A (0001) film of TaNi3 (about 13 Å thick, with Co for the outermost Ni) was studied in r2SCAN, where its net moment equals 0.19 μB per atom. O_{F} (site 1 of 3) in a sheet of F₇In₃Se (1 out of 21) was studied in HISS (remark: doubtful), where its ionization potential equals 7.97 eV. Within r2SCAN+SOC, Sr_{K} (site 2 of 2) in K₂LaO₄Y (P2/m) (1 out of 8) is found to have a substitution energy of 0.04 eV. Within r2SCAN, Ge substituting for Ga (site 1 of 3) in La4Ga3Sn (Pmm2) (1 in 12) is found to have a substitution energy of -0.61 eV. Within mBEEF, neutral Cu_{Se} (next to 1 Cu and 3 Ti) in CuInSe₈Ti₄ (I4̄m2) (28-atom supercell, elemental reference states) (remark: doubtful: it includes the strain energy of another functional's geometry) is found to have a defect formation energy of 3.49 eV. Within HSE06, As₁₆Li₁₈Se₂Th₉ (C2/m) (two solute atoms near each other) (remark: doubtful: it includes the strain energy of another functional's geometry) is found to have an interaction energy of the pair (negative for attraction) of 0.100 eV. Within r2SCAN, neutral Pt_{Ti} (site 2 of 2) in Pt₂Se₇TeTi₂ (Pm) (24 atoms per supercell) is found to have a density of states within about 0.4 eV of the Fermi level of 0.277 states/eV per atom. A neutral Ti-on-Ge antisite (site 2 of 2) in HfTiGe2O8 (Cm) (36-atom cell, from the pure elements) was studied in r2SCAN+rVV10, where its defect formation energy equals -4.72 eV. Within r2SCAN+SOC, the (101) B₂Mo₂V surface (P4/mbm) (8.2-Å-thick slab) is found to have a work function of 3.90 eV. the (010) ferrous pyrophosphate surface (C2/m) (4.0-Å-thick slab) was studied in PBEsol, where its surface energy equals 0.58 J/m². Within r2SCAN, neutral Va_{N} in Ca₂IN (P6₃/mmc) (32-atom supercell, elemental reference states) is found to have a defect formation energy of 4.01 eV. Neutral Va_{Mg} (next to 1 Bi, 1 In and 10 Mg) in BiInMg₁₄ (P6̄m2) (48-atom supercell, elemental reference states) was studied in PBEsol, where its defect formation energy equals 0.61 eV. Within r2SCAN, the (010) surface of Co6Al5Ge (Cmmm) (18.0 Å film) (remark: doubtful) is found to have a surface energy of 2.17 J/m². The (10-10) surface of MgPd3Cu2 (P-3m1) (3.7 Å film) was studied in HSE06 (remark: doubtful: it includes the strain energy of another functional's geometry), where its surface energy equals 1.56 J/m². BiHfMg (I4/mmm) was studied in HISS, where its bulk modulus equals 68 GPa. BiCuSe₃Sr (P2₁/m) was studied in PET-OMat-S+D3(BJ) (machine-learned potential), where its shear modulus (Hill average) equals 23.76 GPa, its Young's modulus (Hill average) equals 60.80 GPa, its Poisson's ratio (Hill average) equals 0.280, its longitudinal speed of sound in a polycrystal equals 3.471 km/s, its transverse speed of sound in a polycrystal equals 1.920 km/s and its elastic Debye temperature equals 216.0 K.